Compound & Symmetry & Case & Theory & Remark & Result \\
\hline
CaZnSi & P6$_{3}$/mmc & - & r²SCAN & - & crystallographic density D$_{x}$ 3.51 g cm⁻³; energy relative to the most stable decomposition products -55 meV atom⁻¹; atomisation energy per atom 3.27 eV atom⁻¹; total DOS at the Fermi energy 0.14 per eV per atom \\
La$_{4}$Bi$_{2}$O$_{9}$ (110) surface & P1 & - & r²SCAN & - & specific surface energy 0.59 J/m2 \\
V$_{2}$SiO$_{4}$ & Fd$\bar{3}$m & - & Boltzmann equation in r²SCAN+U & without scattering by spins & lattice thermal conductivity anisotropy κ$_{max}$/κ$_{min}$ at 300 K (r2SCAN+U, BTE) 1.00; lowest directional κ$_{L}$ at 300 K (r²SCAN+U) 39.6 W/m·K; average lattice thermal conductivity at 300 K from the Boltzmann transport equation with r2SCAN+U 39.59 W/m·K \\
BiInTe & P$\bar{3}$m1 & temperature: 300 & Boltzmann equation in r²SCAN+rVV10 & without scattering by electrons & avg. lattice thermal conductivity (LTC) at 300 K with the r2SCAN meta-GGA 2.91 W/m·K; lowest principal lattice thermal conductivity at 300 K from the phonon Boltzmann equation with r2SCAN force constants 0.61 W/m·K; κ$_{ph}$ anisotropy ratio (max/min, 300 K, r2SCAN-BTE) 6.62 \\